* HgZnSe2 in P63mc: PET-OMAD-S (machine-learned potential) shear modulus (Hill average) 19.77 GPa, Young's modulus (Hill average) 52.98 GPa, elastic constant C11 78.30 GPa, elastic constant C12 43.38 GPa, elastic constant C13 38.09 GPa, elastic constant C33 102.8 GPa
* orthorhombic Si3GeSn2 in Imm2: PET-MAD-S 1.6 (machine-learned potential) shear modulus (Hill average) 36.27 GPa, Young's modulus (Hill average) 91.58 GPa, Poisson's ratio (Hill average) 0.262, Vickers hardness (empirical estimate) 5.477 GPa, longitudinal speed of sound in a polycrystal 5.095 km/s, transverse speed of sound in a polycrystal 2.892 km/s
* trigonal ordered W0.5Mo0.5N in P-3m1: PET-OMAD-S (machine-learned potential) shear modulus (Hill average) 207.6 GPa, Young's modulus (Hill average) 522.2 GPa, elastic constant C11 546.9 GPa, elastic constant C12 250.6 GPa, elastic constant C13 241.7 GPa, elastic constant C33 682.8 GPa
* monoclinic Cd6Te4SSe in Cm: Stillinger-Weber (force field) shear modulus (Hill average) 23.35 GPa, Young's modulus (Hill average) 60.01 GPa, highest zone-centre vibration of the computed cell 344.2 cm⁻¹, energy of mixing from Cd6S5Se and Cd6Te5Se in the Cm structure 12.89 meV/atom
* orthorhombic Co2PtAl in Pmmm: EAM (force field) shear modulus (Hill average) 53.35 GPa, Young's modulus (Hill average) 144.8 GPa, Poisson's ratio (Hill average) 0.357, longitudinal speed of sound in a polycrystal 4.734 km/s, transverse speed of sound in a polycrystal 2.231 km/s, elastic Debye temperature 316.6 K
* BaSr2ZrTi2O9 in P-3m1: MACE-MPA-0+D3(BJ) (machine-learned potential) shear modulus (Hill average) 99.28 GPa, Young's modulus (Hill average) 249.2 GPa, elastic constant C11 304.4 GPa, elastic constant C12 106.4 GPa, elastic constant C13 104.5 GPa, elastic constant C33 286.2 GPa
* Al2CS in P3m1: MACE-MPA-0+D3(BJ) (machine-learned potential) shear modulus (Hill average) 54.70 GPa, Young's modulus (Hill average) 140.7 GPa, elastic constant C11 240.4 GPa, elastic constant C12 101.5 GPa, elastic constant C13 33.35 GPa, elastic constant C33 190.9 GPa
* trigonal PbCdSSe in P3m1: PET-MAD-S 1.6 (machine-learned potential) shear modulus (Hill average) 21.90 GPa, Young's modulus (Hill average) 58.56 GPa, elastic constant C11 89.48 GPa, elastic constant C12 41.34 GPa, elastic constant C13 40.29 GPa, elastic constant C33 120.7 GPa